DFT results

[r2SCAN+rVV10] Nb2SiSe4 in P21/c, (001) surface, ending in 2 Se over Nb2Si: energy per unit area to cleave the crystal = 21.6 meV Å⁻², mean in-plane tensile surface stress = 0.1 N/m
[r2SCAN+rVV10] ordered GeSe₀.₂₅S₀.₇₅(001) surface in P1̄, triclinic, 2 Ge termination above 2 S: energy per unit area to cleave the crystal = 32.4 meV Å⁻², mean in-plane tensile surface stress = 0.0 N/m
[r2SCAN+rVV10] InSeF in C2/m, (100) surface, ending in Se over F: energy per unit area to cleave the crystal = 17.2 meV Å⁻², mean in-plane tensile surface stress = 0.3 N/m
[r2SCAN+rVV10] GeVTe₃(001) surface in P1̄, triclinic, 3 Te termination above Ge: energy per unit area to cleave the crystal = 20.9 meV Å⁻², mean in-plane tensile surface stress = 0.3 N/m
[r2SCAN+rVV10] Te₂SeO₇(010) surface in Pmn2₁, orthorhombic, O termination above Se, 2 O and O: energy per unit area to cleave the crystal = 44.3 meV Å⁻², mean in-plane tensile surface stress = 0.2 N/m
[r2SCAN+rVV10] ordered W₀.₅Mo₀.₅Se₂(010) surface in Cmm2, orthorhombic, 2 Se termination above WMo: energy per unit area to cleave the crystal = 22.3 meV Å⁻², mean in-plane tensile surface stress = 0.1 N/m
[r2SCAN+rVV10] ordered GaSe₀.₅S₀.₅(0001) surface in P3̄m1, trigonal, S termination above Ga: energy per unit area to cleave the crystal = 16.0 meV Å⁻², mean in-plane tensile surface stress = 0.1 N/m
[r2SCAN+rVV10] AgVP₂S₆(100) surface in P2/c, monoclinic, S termination above 2 S: energy per unit area to cleave the crystal = 17.7 meV Å⁻², mean in-plane tensile surface stress = 0.0 N/m